gaseous [IrCl(cod)]2, cod: 1,5-cyclooctadiene | PBE0-D3(BJ) | R(Ir-Cl), central atom-ligand 2.387 angstrom | shortest Ir-C bond in the coordination sphere of the central atom 2.081 angstrom | longest Ir-C bond length, centre to ligand 2.094 angstrom | spacing between the two central atoms 2.929 angstrom